[DFT (PBE)] 6H-ZnS (space group P63mc): theoretical band gap = 2.0 eV [observed: band gap = 3.84 eV (6H)]
[PET-MAD-S 1.6 (machine-learned potential)] MoSnCu6S8 (space group Pm) (remark: without LO-TO splitting): highest-frequency Γ mode without LO–TO splitting = 406 cm^-1
[PET-OMat-S (machine-learned potential)] Co3FeS8 (space group R-3), -2% (0001) biaxial strain: V/N = 13 Å³ per atom
[r2SCAN+D3(BJ)] AlGaB2N4 (space group Cm), -1% (100) biaxial strain: electron effective mass m* = 0.86 m_e